Computed values

Within DFT-HSE06, wz-ZnS (fully relaxed cell) (remark: this method missed its lab check) is found to have a calculated VBM–CBM gap of 3.36 eV.

Within DFT-HSE06, monoclinic (P21/c) ZrO2 with Mo on 12.5% of the cation sites and compensating vacancies on 6.25% of the cation sites (stress-free, one quasi-random Zr26Mo4O64 cell) (remark: not checked against measurements) is found to have a calculated VBM–CBM gap (counting any defect levels) of 3.63 eV.

Within DFT-r2SCAN, tetragonal (P42/nmc) HfO2 with Mo on 6.25% of the cation sites and compensating vacancies on 3.12% of the cation sites (stress-free, one quasi-random Hf29Mo2O64 cell) (remark: not checked against measurements; the tetragonal cell is distorted, and is tetragonal only on average) is found to have a calculated VBM–CBM gap (counting any defect levels) of 2.38 eV.

Within DFT-HSE06, polar orthorhombic (Pca21) ZrO2 with Pr on 6.25% of the cation sites and compensating vacancies on 1.56% of the O sites (stress-free, one quasi-random Zr30Pr2O63 cell) (remark: not checked against measurements; 4f levels left out) is found to have a calculated VBM–CBM gap (counting any defect levels) of 4.90 eV.

Within DD-PBE0 on r2SCAN+rVV10 geometries, r-TiO2 (rutile phase) ((001) film coherently strained to IrO2, space group P42/mnm) (remark: not checked against measurements) is found to have a calculated VBM–CBM gap of 3.03 eV.

polar orthorhombic (Pca21) ZrO2 with La on 3.12% of the cation sites, Ga on 3.12% of the cation sites and compensating vacancies on 1.56% of the O sites (stress-free, one quasi-random Zr30LaGaO63 cell) was studied in DFT-HSE06 (remark: not checked against measurements), where its calculated VBM–CBM gap (counting any defect levels) equals 5.03 eV.

polar orthorhombic (Pca21) HfO2 with Nb on 12.5% of the cation sites and N on 6.25% of the anion sites (stress-free, one quasi-random Hf28Nb4O60N4 cell, lowest unconstrained path found for polarization reversal in 32 formula units) was studied in HSE06 on r2SCAN+rVV10 geometries, where its calculated VBM–CBM gap (at the transition state) equals 3.90 eV.

Within DFT-PBEsol, antipolar orthorhombic (Pbca) ZrO2 co-doped with 12.5 cat.% Gd and 12.5 cat.% Nb (fully relaxed, single Zr24Gd4Nb4O64 SQS) (remark: not checked against measurements; 4f levels left out) is found to have a calculated VBM–CBM gap (counting any defect levels) of 2.93 eV.